{"formula": "LaMg6Zn2(112) surface", "sg": "#123", "xc": "DFT-r2SCAN", "surface energy [J/m²]": 0.81}